Simulation summary

stannite CuZn2GaSe4 by r²SCAN → principal EFG component Vzz at the Cu site 1.08 ×10²¹ V/m², Cu quadrupolar asymmetry parameter ηQ 0.00, abs(CQ) for Cu 5.75 MHz, maximum copper nuclear quadrupole resonance (NQR) frequency 2.88 MHz, principal EFG component Vzz at the Zn site -0.141 ×10²¹ V/m², Zn quadrupolar asymmetry parameter ηQ 0.00
ordered KSn0.5Ge0.5Cl3 in #146 by r2SCAN+rVV10 → principal EFG component Vzz at the Sn site -8.67 ×10²¹ V/m², Sn quadrupolar asymmetry parameter ηQ 0.00, principal EFG component Vzz at the Ge site -5.04 ×10²¹ V/m², Ge quadrupolar asymmetry parameter ηQ 0.00, abs(CQ) for Ge 23.9 MHz, maximum germanium nuclear quadrupole resonance (NQR) frequency 3.98 MHz
Fr4InSbCl12 in P4/mmm by r2SCAN+rVV10 → principal EFG component Vzz at the Sb site -0.79 ×10²¹ V/m², Sb quadrupolar asymmetry parameter ηQ 0.00, abs(CQ) for Sb 10.3 MHz, maximum antimony nuclear quadrupole resonance (NQR) frequency 3.10 MHz
Sc4Co7Si6 in #229 by r²SCAN → principal EFG component Vzz at the Sc site 5.55 ×10²¹ V/m², Sc quadrupolar asymmetry parameter ηQ 0.01, abs(CQ) for Sc 29.5 MHz, maximum scandium nuclear quadrupole resonance (NQR) frequency 6.33 MHz, principal EFG component Vzz at the Si site 1.74 ×10²¹ V/m², Si quadrupolar asymmetry parameter ηQ 0.00
ReAlGe in #107 by r²SCAN → principal EFG component Vzz at the Re site -19.3 ×10²¹ V/m², Re quadrupolar asymmetry parameter ηQ 0.00, abs(CQ) for Re 906 MHz, maximum rhenium nuclear quadrupole resonance (NQR) frequency 272 MHz, principal EFG component Vzz at the Al site -1.79 ×10²¹ V/m², Al quadrupolar asymmetry parameter ηQ 0.00
Zr4As3P in R-3m by r²SCAN → principal EFG component Vzz at the P site 0.15 ×10²¹ V/m², P quadrupolar asymmetry parameter ηQ 0.00
CaYCu4 in #71 by r²SCAN → principal EFG component Vzz at the Ca site -1.45 ×10²¹ V/m², Ca quadrupolar asymmetry parameter ηQ 0.95, abs(CQ) for Ca 1.43 MHz, maximum calcium nuclear quadrupole resonance (NQR) frequency 0.277 MHz, principal EFG component Vzz at the Y site 3.03 ×10²¹ V/m², Y quadrupolar asymmetry parameter ηQ 0.73
CaMgBiI in #166 by r2SCAN+rVV10 → principal EFG component Vzz at the I site -5.65 ×10²¹ V/m², I quadrupolar asymmetry parameter ηQ 0.00, abs(CQ) for I 93.9 MHz, maximum iodine nuclear quadrupole resonance (NQR) frequency 28.2 MHz
Sr3BiP in #62 by r2SCAN+rVV10 → principal EFG component Vzz at the Bi site -11.4 ×10²¹ V/m², Bi quadrupolar asymmetry parameter ηQ 0.05, abs(CQ) for Bi 116 MHz, maximum bismuth nuclear quadrupole resonance (NQR) frequency 19.4 MHz, principal EFG component Vzz at the P site 1.43 ×10²¹ V/m², P quadrupolar asymmetry parameter ηQ 0.95
LaYAg in #63 by r²SCAN → principal EFG component Vzz at the Ag site -3.45 ×10²¹ V/m², Ag quadrupolar asymmetry parameter ηQ 0.79
ZrIrP in #62 by r²SCAN → principal EFG component Vzz at the Zr site -4.86 ×10²¹ V/m², Zr quadrupolar asymmetry parameter ηQ 0.07, abs(CQ) for Zr 20.7 MHz, maximum zirconium nuclear quadrupole resonance (NQR) frequency 6.19 MHz, principal EFG component Vzz at the P site 3.01 ×10²¹ V/m², P quadrupolar asymmetry parameter ηQ 0.26
Fr3CoH6 in Fm-3m by r²SCAN → principal EFG component Vzz at the Co site 0.00 ×10²¹ V/m², principal EFG component Vzz at the H site 1.07 ×10²¹ V/m², H quadrupolar asymmetry parameter ηQ 0.00, abs(CQ) for H 0.074 MHz, maximum hydrogen nuclear quadrupole resonance (NQR) frequency 0.056 MHz